Calculated properties

crystal	symmetry	case	functional	remark	result
R-niobia	C2/m	ε_biax = +2% in the (010) plane, all other strains zero	MACE-MPA-0+D3(BJ) (machine-learned potential)	-	strain energy per atom 10.43 meV atom⁻¹; mean biaxial stress (tension positive) 5.380 GPa
anticotunnite magnesium germanide	-	biaxially strained by -1.6% in the (001) plane	CHGNet 0.3.0 (machine-learned potential)	-	strain energy per atom 2.145 meV atom⁻¹; mean biaxial stress (tension positive) -1.050 GPa
Sn3PtS7Te	R3m	+1% uniaxial strain parallel to [0001]	MACE-MPA-0 (machine-learned potential)	-	strain energy per atom 0.616 meV atom⁻¹; longitudinal stress in uniaxial tension (+) or compression (−) 0.796 GPa
manganese aluminum germanide MnAl2Ge	Cmcm	biaxially strained by -3% in the (010) plane	PET-OMat-S (machine-learned potential)	-	strain energy per atom 18.54 meV atom⁻¹; mean biaxial stress (tension positive) -7.034 GPa
Mg2Ag3PdAl4 intermetallic	P1	+2.4% uniaxial strain parallel to [100]	PET-MAD-S 1.6 (machine-learned potential)	doubtful	strain energy per atom 3.045 meV atom⁻¹; longitudinal stress in uniaxial tension (+) or compression (−) 2.321 GPa
CaGe4O9	C2	biaxially strained by +1% in the (010) plane	r²SCAN	-	strain energy per atom 1.546 meV atom⁻¹; mean biaxial stress (tension positive) 2.329 GPa
indium gallium phosphide In5GaP6	P3m1	ε_biax = +2% in the (0001) plane, all other strains zero	GGA-PBEsol	-	strain energy per atom 9.518 meV atom⁻¹; mean biaxial stress (tension positive) 2.986 GPa
scandium tantalum sulfide ScTaS4	P2/m	biaxially strained by +1.6% in the (100) plane	rVV10	-	strain energy per atom 5.128 meV atom⁻¹; mean biaxial stress (tension positive) 2.334 GPa